Simulation summary

Crystal  Space group  Case  Theory  Remark  Result
O at a subsurface interstitial site of Al-terminated NiAl(100)  -  1.5 O atoms/nm², most stable site up to 2.15 Å deep  rev-vdW-DF2  -  maximum host-atom displacement 0.83 Å; lattice distortion energy of the host 1.14 eV
bond-breaking step NH3* → NH2* + hydrogen adatom on molybdenum (110) with a preadsorbed CO density of 12.5 nm⁻²  -  1.12 nm² cell  harmonic transition-state theory on rev-vdW-DF2  this method missed its lab check on clean surfaces' barriers  log10 of the reverse rate constant in s⁻¹ at 300 °C, per site at unit coverages 2.9
amorphous ternary oxide containing indium and zinc in a mole ratio of 5 to 1  -  O atom (bonded to 1 In and 3 Zn at 1.97 to 2.09 Å), defect-free, quenched sample 3  DFT (r2SCAN)  such values missed their lab check; a learned potential made the glass; the sign means little, as η is near 1  C_Q(¹⁷O) -2.73 MHz; electric field gradient asymmetry parameter 0.98
single W atom adsorbed on the Cu(111) surface at a biaxial tensile strain of 1.5%  -  -  transition-state theory on RPBE with r2SCAN+rVV10's prefactor  not checked against measurements; only a scale, as the barrier is under 3 kT  single-path hopping rate in the most favourable direction at 25 °C 7.8e+11 s⁻¹; single-path hopping rate in the most favourable direction at 100 °C 8.7e+11 s⁻¹; single-path hopping rate in the most favourable direction at 250 °C 1e+12 s⁻¹; single-path hopping rate in the most favourable direction at 400 °C 1.1e+12 s⁻¹
the gas-phase protolysis Ir(cod)Cp + HCl → Ir(cod)Cl + CpH  -  cod: 1,5-cyclooctadiene  r2SCAN-D4//ωB97X-D3(BJ)  the same calculation in ωB97M-V missed its lab check on transition metals' reaction enthalpies  enthalpy change of the reaction at 298 K 88.5 kJ mol⁻¹
rutile germanium(IV) oxide  P42/mnm  nearest-neighbor Si_{Ge}–Ga_{Ge} pair, in its lowest form at each charge  hybrid DFT (HSE06)  not checked against measurements  relaxation volume (charge state +1, electron reservoir at the VBM) 0.8 Å3; Ω_rel for q = +1 with E_F at the conduction-band minimum 9.3 Å3
an O vacancy with added N near the interface of amorphous SiO2 on amorphous InGaZnO4  -  3.1 Å into the amorphous InGaZnO4 from interface 2  hybrid DFT (HSE06)  one site in one model; shallow levels aren't counted; the passivant doesn't stay bonded at the defect; includes a wider rearrangement of the stack; a more oxidized form may be more stable; its depth differs with its charge  stable charge state at the VBM of amorphous InGaZnO4 5 e; stable defect charge for the Fermi level at the bottom of the conduction band of amorphous InGaZnO4 -1 e
Co atom inserted into amorphous La2Hf2O7  -  charge +2, Fermi level at mid-gap, mean over cells' lowest sites  HSE06 on r2SCAN geometries  not checked against measurements; a learned potential made the glass; the glass settled further in some cells  solution energy with a gas-phase Co atom as reference -3.72 eV
germanium substituting for gallium together with added hydrogen near the amorphous HfO2/amorphous InGaZnO4 interface  -  2.9 Å into the amorphous InGaZnO4 from interface 1  TASK  one site in one model; the glass itself may hold the carrier; includes a wider rearrangement of the stack; the same calculation in HSE06 missed its lab check  trap energy E_T − E_V for the +2/0 transition, with respect to the a-InGaZnO4 valence band 2.25 eV
polar orthorhombic (Pca21) ZrO2 with N on 3.12% of the anion sites and H on 3.12% of the anion sites  -  stress-free, Zr32O60N2H2 cell, uniform polarization reversal with oxygen crossing the cation planes, through Pbcm  r2SCAN+rVV10  this method missed its lab check; real films switch at far lower fields  intrinsic coercive field from the maximum slope of the switching path, forward 14.5 MV/cm; backward-switching intrinsic E_c, from the steepest gradient of the energy–polarization path 14.0 MV/cm
the reaction CH4* → CH3* + H* on Si-terminated IrSi(011) (axes b < a < c) precovered with 10.2 F per nm²  -  1.57 nm² cell  rev-vdW-DF2  this method missed its lab check on clean surfaces' barriers; the layer has a lower arrangement that the search missed; the surface itself rearranges; the layer rearranges into a lower form than its reference; the search may have missed a lower arrangement of the layer; may include a further rebuilding of the surface; a reactant or product has no intact minimum  apparent activation energy relative to the gas-phase reactant 0.96 eV; ΔE_a,app (covered − clean), with gas-phase reference states 0.04 eV
the aqueous conversion of [La(C6H4O2)2(H2O)5]⁻ (distorted capped square antiprismatic, singlet, ligand bound by 4 phenolic O) to [La(C6H4O2)2(H2O)5]⁻ (dodecahedral, singlet, ligand bound by 3 phenolic O)  -  ligand, in any protonation state: catecholate  PBE0-D3(BJ)/SMD//B3LYP-D4 with no outer waters  not checked against measurements  standard Gibbs energy change at 25 °C 4.0 kJ mol⁻¹
Co atom inserted into amorphous Nb2O5  -  charge +2, Fermi level at mid-gap, mean over cells' lowest sites  r2SCAN+rVV10 on r2SCAN geometries  not checked against measurements; a learned potential made the glass  formation energy in the Co-rich limit (bulk Co reference) -1.90 eV; solution energy with a gas-phase Co atom as reference -6.80 eV
amorphous In-Ga-Zn oxide (In:Ga:Zn = 2:1:2)  -  O atom (of a hydroxyl; neighbours Zn at 1.96 Å (which has 4 O), Zn at 2.01 Å (4 O), In at 2.28 Å (6 O); H at 0.981 Å; 0.98 Å from the defect) at interstitial H (charge +1; as a hydroxyl; nearest metals Zn at 2.5 Å, Zn at 2.5 Å, Ga at 2.5 Å, In at 2.7 Å and In at 3.2 Å)  DFT (r2SCAN)  such values missed their lab check; a learned potential made the glass  C_Q(¹⁷O) -5.64 MHz; electric field gradient asymmetry parameter 0.23
aluminium nitride (AlN)  -  Hf_{Al}, net spin 0 μB at charge +1 and 1 μB at charge 0  DD-r2SCAN  such values missed their lab check  vertical PL energy, conduction band electron captured by the defect at q = +1 0.33 eV; vertical optical ionization energy, electron to the conduction band, initial charge state 0 2.38 eV; vertical PL energy, valence band hole captured by the defect at q = 0 4.27 eV; vertical photoionization energy for hole emission from charge state +1 6.31 eV
S-covered Rh(111) at a coverage of 16.1 S atoms/nm², starting from the clean surface  -  reaction S(g) → S(surface), 0.75 nm² cell  rev-vdW-DF2//r2SCAN+rVV10  r2SCAN+rVV10 missed its lab check; a rebuilt layer, which a real surface needn't reach; r2SCAN+rVV10's magnetism here may be an artefact  integral reaction energy at this coverage, averaged from zero coverage -4.43 eV
gas-phase ligand exchange TaH3Cp2 + AlH3 → TaH4Cp + AlH2Cp  -  -  ωB97M-V//ωB97X-D3(BJ)  not checked against measurements  enthalpy change of the reaction at 298 K 182.8 kJ mol⁻¹; Gibbs free energy of reaction at 100 °C and 1 bar 156.5 kJ mol⁻¹; Gibbs free energy of reaction at 200 °C and 1 bar 149.5 kJ mol⁻¹; Gibbs free energy of reaction at 300 °C and 1 bar 142.5 kJ mol⁻¹; Gibbs free energy of reaction at 400 °C and 1 bar 135.4 kJ mol⁻¹
elemental silicon (Si)  -  nearest-neighbor v_{Si}–Se_{Si} pair, net spin 1 μB at charge +1 and 2 μB at charge 0  DFT (r2SCAN)  the spin is unsure; from an extrapolated curve; such values missed their lab check  lattice relaxation energy in charge state +1, starting from the relaxed structure of charge state 0 0.17 eV; Huang–Rhys factor for lattice relaxation after the charge-state change 0 → +1, evaluated in charge state +1 13
amorphous InGaZnO4 with 6.9 OH/nm²  -  band of the Ga-O stretch of OH bonded to Ga (the lower in wavenumber of 2 such; one mode per cell) at the reacting site before the step O-GaMe2* + H2O → O-GaMe(OH)* + CH4 (earlier: GaMe3 binds at O-H and loses Me as CH4), 1.2 nm² cell  rev-vdW-DF2  such values missed their lab check in r2SCAN+rVV10; one small patch, and a learned potential made the glass  band position (harmonic approximation) 593 cm-1
bare Co(0001)  -  ordered monolayer of the phosphonic acid C10H6F17O3P (R-PO(OH)2 → RPO3* + H2, R = 1H,1H,2H,2H-perfluorodecyl), 2.72 molecules per nm², 1 per cell  r2SCAN+rVV10 on rev-vdW-DF2 geometries  this kind of calculation missed its lab check; such changes were mostly too negative  ΔWF upon coating 0.64 eV
gaseous GaCl2I  -  name: dichloroiodogallium  binary-encounter-Bethe (BEB) theory on Hartree-Fock orbitals with an ωB97M-V threshold  this method missed its lab check  σ_max (total electron-impact ionization) 13.3 Å²
interstitial Mo atom in normal-density a-SiO2 generated by bond switching  -  charge +3, mean over cells' lowest sites  DFT (r2SCAN)  the glass is a bond-switching model  Mo Bader charge 1.98 e; total magnetic moment 3 Bohr magnetons
gaseous SbH2(NEt2)  -  name: (diethylamido)dihydridoantimony  G0W0@ωB97X-D3(BJ)//ωB97X-D3(BJ)  not checked against measurements  binding energy of occupied level 14 counted down from the HOMO, degenerate levels counted once 20.6 eV; binding energy of occupied level 15 counted down from the HOMO, degenerate levels counted once 22.9 eV; binding energy of occupied level 16 counted down from the HOMO, degenerate levels counted once 24.3 eV; binding energy of occupied level 17 counted down from the HOMO, degenerate levels counted once 27.5 eV
missing O atom near the interface of amorphous Y2O3 with amorphous SiO2  -  5.6 Å into the amorphous SiO2 from interface 1, at a site bonded to 2 Si, Fermi level at the VBM of amorphous Y2O3, against O2 molecules  HISS  one site in one model; includes a wider rearrangement of the stack; not checked against measurements  ΔH_f (q = +1) 4.40 eV
a-InGaZnO (In:Ga:Zn = 2:1:3)  -  Zn atom (with a share of the trapped electrons; neighbours O at 1.96, 1.96 and 1.97 Å; H at 1.61 Å; nearest metal Zn at 2.83 Å; 1.61 Å from the defect) at an O vacancy holding one H (charge -1; as H on metal; the missing O was bonded to 2 In and 2 Zn; nearest metals Zn at 1.5 Å, In at 1.7 Å, Zn at 2.1 Å, In at 2.5 Å and In at 3.5 Å)  LAK on r2SCAN geometries  such values missed their lab check; a learned potential made the glass; it may ionize in a larger cell; metals trap two of the electrons, and in HSE06 such forms are almost never as stable as charge +1  zinc-67 quadrupolar coupling C_Q 21.9 MHz; electric field gradient asymmetry parameter 0.67
amorphous ternary oxide containing indium and zinc in a mole ratio of 1 to 3  -  Zn atom (bonded to 4 O; 3.70 Å from the defect) at an O vacancy (charge 0; the missing O was bonded to 1 In and 3 Zn; nearest metals Zn at 1.8 Å, Zn at 1.9 Å, In at 2.2 Å, Zn at 2.8 Å and Zn at 3.4 Å)  DFT (r2SCAN)  not checked against measurements; a learned potential made the glass; with the core hole its sign may differ  initial-state Zn 1s core-level shift (CLS) from the mean Zn binding energy in the defect-free film 0.25 eV; Zn 1s binding energy shift in the initial-state approximation, relative to the same atom without the defect 0.11 eV
a-InGaZnO (In:Ga:Zn = 2:3:1)  -  In atom (neighbours O at 2.07, 2.09, 2.09, 2.16 and 2.59 Å; nearest metal Ga at 3.04 Å; 1.97 Å from the defect) at an O vacancy (charge +1; the missing O was bonded to 1 In and 2 Ga; nearest metals Ga at 1.8 Å, In at 2.0 Å, Ga at 2.2 Å, Zn at 3.0 Å and In at 3.2 Å)  DFT (r2SCAN)  a learned potential made the glass; this form is never the stable one in HSE06  s-projected atomic spin population (PAW sphere) 0.026 electrons; n_p↑ − n_p↓ within the atomic PAW sphere 0.034 electrons; d-projected spin population within the atomic PAW sphere 0.016 electrons
a-Ta2O5 between two TiN(001) contacts (5.2 extra O/nm²)  -  N atom (bonded to 6 Ti at 2.08 to 2.30 Å; 2.9 Å from the defect's centre; 2.1 Å into the electrode from the electrode's outer plane) at an N vacancy (in the electrode's outer plane) in a stack  PBEsol ΔSCF on r2SCAN geometries  atoms' shifts narrowly missed their lab check; one small model of the interface  ΔE_B(N 1s) relative to the same atom in the defect-free system 0.22 eV; initial-state part of the defect-induced N 1s BE shift (same atom, with vs. without the defect) 0.19 eV; screening part of the defect-induced N 1s core-level shift (same atom, with vs. without the defect) 0.03 eV
gas-phase reaction ZnH(C2H5) + H2 → ZnH2 + C2H6  -  -  ωB97X-D3(BJ)  -  d(Zn-C) for the reacting bond of reactant 1 1.95 Å; Mayer bond order of the reacting Zn-C bond in the first reactant 0.98; Hirshfeld atomic charge on zinc in reactant 1 0.41 e; H-H bond length (reacting bond, second reactant) 0.76 Å; H–H Mayer BO (reacting bond of reactant 2) 1.00
tantalum(III) nitride (TaN)  P-6m2  freestanding (11-20) thin film (t = 2.94 nm), 20 atomic layers, 300 K, current along [0001], by projection on atomic spheres  DFT (r2SCAN)  magnetic here, unlike the bulk, perhaps spuriously  percentage of ballistic conductance due to states more than 75% localized within 5 Å of the surface 84 %
nitrogen on the oxygen site near the interface of a-HfO2 on a-InGaZn4O7  -  1.7 Å into the amorphous HfO2 from interface 2, at a site bonded to 3 Hf  HISS  one site in one model; a metastable level in HSE06; includes a wider rearrangement of the stack; not converged with the cell's size; the same calculation in HSE06 missed its lab check  trap energy E_T − E_V for the +5/+4 transition, with respect to the a-InGaZn4O7 valence band 2.65 eV
Mo on Al's site near the interface of amorphous Al2O3 on monolayer MoS2  -  2.0 Å into the amorphous Al2O3 from interface 1, at a site bonded to 4 O, Fermi level at the VBM of monolayer MoS2, against bcc Mo and fcc Al  HSE06+D3(BJ)  one site in one model; includes a wider rearrangement of the stack; the defect moves or rebonds away from this site; a hybrid's energy for a metal is a doubtful reference; not checked against measurements  ΔH_f (q = +2) 0.66 eV